First-principles data

Cd2ZnSe3 (space group Imm2, No. 44)
functional: r2SCAN and r2SCAN+rVV10
refractive index n_a (E ∥ a): 2.547
n_b: 2.558
n_c: 2.556

RbZnBe3F9 (space group P-6c2, No. 188)
functional: r2SCAN
n (E ⊥ c): 1.374
n_c: 1.367

selenium dioxide (space group P41212, No. 92)
functional: r2SCAN
n (E ⊥ c): 2.098
n_c: 2.212
experimental value: SeO2 (P42/mbc): refractive index = 1.76 (at 589 nm, in the basal plane), refractive index = 1.76 (at 589 nm)

Tl2CuAsO4 (space group P21, No. 4)
functional: r2SCAN
refractive index for light polarized at θ = 29° from z and φ = 0° from x: 2.145
refractive index for light polarized at θ = 61° from z and φ = 180° from x: 2.198
n_b: 2.211

chalcopyrite ZnSnP2 (space group I-42d)
functional: r2SCAN
n (E ⊥ c): 3.249
n_c: 3.253

CdZnTeSe (space group R3m, No. 160)
functional: r2SCAN and r2SCAN+rVV10
n (E ⊥ c): 2.667
n_c: 2.671

LiTcO4·3H2O (space group P63mc, No. 186)
functional: r2SCAN and r2SCAN+rVV10
n (E ⊥ c): 1.684
n_c: 1.615

Pb3Zn3WO6(PO4)2 (space group P321, No. 150)
functional: r2SCAN
n (E ⊥ c): 2.019
n_c: 1.980

Sr4BiAsO (space group I4mm, No. 107)
functional: r2SCAN
n (E ⊥ c): 2.740
n_c: 2.653

Sr14Sn3As12 (space group R3, No. 146)
functional: r2SCAN and r2SCAN+rVV10
n (E ⊥ c): 3.088
n_c: 3.050

LuYO2(O2) (space group Cm, No. 8)
functional: r2SCAN
n_b: 1.925
refractive index for light polarized at θ = 27° from z and φ = 0° from x: 1.933
refractive index for light polarized at θ = 63° from z and φ = 180° from x: 2.078

BiPdSbO6 (space group P312, No. 149)
functional: r2SCAN
n (E ⊥ c): 2.669
n_c: 2.528